First-principles data

tetragonal lanthanum oxychloride, (100) slab, 8.3 Å slab; PBE; ionization potential: 5.86 eV
AlN6Sc3Y2 in Cm; PBEsol (remark: doubtful: the gap is so narrow that the bands may be inverted); hole mass (harmonic mean over directions): 0.575 m_e
wurtzite aluminum arsenide, (11-20) slab, 10.0 Å slab; PBE (remark: doubtful: it includes the strain energy of another functional's geometry); surface energy: 0.68 J/m²
Zr3WRu2Si3 in Amm2, (010) surface, 5.9 Å film; PBE; density of states within about 0.2 eV of the Fermi level: 0.938 states/eV per atom
AlS in P63mc, Sb substituting for S (site 1 of 4), 1 in 24; r²SCAN+D3(BJ); lattice constant a: 3.589 Å; lattice constant c: 31.57 Å; mean distance from the doped site to its 3 nearest neighbours: 2.572 Å; change in volume per atom: 1.298 %
Ag4Li2MgZn in R-3m; PET-OMAD-S (machine-learned potential); lowest optical phonon at the zone centre (negative if imaginary): 55.95 cm⁻¹
tetradymite-type Bi2Se2Te, isolated sheet, 1-layer; PBE+D3(BJ); mean distance to the nearest neighbour: 2.940 Å; height between the outermost atoms: 7.322 Å; lattice constant a: 4.197 Å
GaAlP2 in P-4m2, (100) surface, 5.8 Å film; PBE; surface energy: 0.87 J/m²
ZrBe in C2/m; PET-OMAD-S (machine-learned potential); bulk modulus: 97 GPa
siderite (iron carbonate) in R-3c, N_O defect, doped with 4.17% nitrogen; PBEsol; lattice constant a: 4.666 Å; lattice constant c: 14.90 Å; mean distance from the doped site to its nearest neighbour: 1.301 Å; change in volume per atom: -0.178 %
As4GaIn4Sb in R3m, (11-20) slab, 8.6 Å slab; PBEsol; mean distance to the nearest neighbour: 2.588 Å; distance between the film's outermost nuclei: 7.109 Å; shortest distance between two atoms: 2.426 Å
ordered MoSe0.5Te1.5 in P3m1, neutral Se_Te defect (site 1 of 3), 24-site supercell; r²SCAN+rVV10; calculated widest gap near the Fermi level: 0.647 eV; calculated gap between filled and empty levels: 0.647 eV
ordered Hf0.5Ti0.5O2 in Pmn2_1, (100) slab, 5.9 Å slab; HSEsol; electron affinity: 3.03 eV
ordered In0.5Al0.5N in R3m, O_N defect (next to 1 Al and 3 In), site fraction 1/14; PBEsol; calculated widest gap near the Fermi level: 0.713 eV; calculated gap between filled and empty levels: 0.000 eV [measured: In0.5Al0.5N (alloy, wurtzite, P63mc): optical gap 2.56 eV (film, sputtered on sapphire, degenerate n-type 10^20-10^21 cm-3, Burstein-Moss shifted)]
LaRuSi in P4/nmm, Ge_Si defect, site fraction 1/8; r²SCAN+rVV10; density of states within about 0.4 eV of the Fermi level: 0.658 states/eV per atom
AlCu in P-6m2; r2SCAN; density of states within about 0.4 eV of the Fermi level: 0.231 states/eV per atom